Calculated properties

When the (0 1 0) face of K$_2$PbSeTe in P2$_1$/m (slab thickness = 11.3 Å) is calculated with HSE, the calculated direct band gap is 1.943 eV.

When SrTe$_3$ in P-42$_1$m is calculated with HSE, the calculated direct band gap is 1.276 eV.

We ran HSE on the (0 1 0) face of K$_2$PdF$_3$Br in Amm2 (slab thickness = 14.8 Å) and found that its calculated direct band gap is 2.476 eV.

When the (11-20) face of KNaPH in P3m1 (slab thickness = 14.9 Å) is calculated with TM, the calculated direct band gap is 1.090 eV.

When the (1 0 1) face of LaZnPO in P4/nmm (slab thickness = 7.3 Å) is calculated with r2SCAN+D3(BJ), the calculated direct band gap is 1.516 eV. Experimentally, bulk LaZnPO (P4/nmm) has a band gap of 1.5 eV (approximate).

We ran HSE on BeHgS$_2$ in R3m and found that its calculated direct band gap is 1.869 eV.

When the (0 0 1) face of BaAgI$_3$ in C2/m (slab thickness = 10.2 Å) is calculated with HSE, the calculated direct band gap is 4.024 eV.

We ran r²SCAN on the (1 1 0) face of La$_3$AgO$_6$ in P2/m (slab thickness = 6.4 Å) and found that its calculated direct band gap is 1.596 eV.